DFT results

GGA-PBE run on tetragonal Hf₂TiC₃ (No. 139) finished: computed Eg = 0.00 eV
LAK run on monoclinic Ta₂Nb₂CN₃ (No. 8) finished: computed Eg = 0.00 eV
GGA-PBE run on CuFeCl₄, free-standing 2D crystal, +0.5% in-plane biaxial strain finished: computed Eg = 0.00 eV
GGA-PBE run on Nb3ZrCN3 (Pm), -2.4% biaxial strain in the (001) plane finished: computed Eg = 0.00 eV
GGA-PBE run on α-GeTe (R3m), -1.2% uniaxial strain along [0001] finished: computed Eg = 0.42 eV; vs experimental value: unstrained GeTe (R3m): optical gap 0.5 eV
PBE0 run on GaS (P-6m2) finished: computed Eg = 3.02 eV; vs experimental value: GaS (phase not stated): band gap 2.5 eV (indirect, bulk)
DFT-LDA run on cubic BaTiO₃, under 4 GPa pressure finished: computed Eg = 1.81 eV; vs experimental value: BaTiO3 (Pm-3m) at ambient pressure: band gap 3.41 eV (thermal gap from high-temperature equilibrium conductivity (above 600 C), conductivity minimum vs PO2)
GGA-PBEsol run on orthorhombic MoSnS₄ (No. 65), under 1 GPa pressure finished: computed Eg = 0.00 eV
r2SCAN meta-GGA run on orthorhombic B₂NAs (No. 35), at the lattice parameters of B₂NP (remark: doubtful: the gap is so narrow that the bands may be crossed or inverted) finished: computed Eg = 0.13 eV
GGA-PBEsol run on NiBr₂, free-standing 2D crystal, uniaxial strain of -2% in the sheet plane, transverse to the shortest primitive vector finished: computed Eg = 0.52 eV
HSE06@PBE run on tetragonal CsPbCl₃ (No. 140) finished: computed Eg = 3.05 eV
GGA-PBE run on tetragonal HfZrTi₂O₈ (No. 82), +1.5% (001) biaxial strain finished: computed Eg = 3.04 eV
HSE06 hybrid DFT run on GaTe, free-standing 2D crystal finished: computed Eg = 2.27 eV
HSE06@PBE run on Be2YN2Cl (P-6m2), -1.6% biaxial strain in the (0001) plane finished: computed Eg = 2.04 eV
PBE0@PBE run on monoclinic GeSiN₂O (No. 9) finished: computed Eg = 5.95 eV
HSE06 hybrid DFT run on tetragonal NiIn₂O₄ (No. 139) finished: computed Eg = 0.00 eV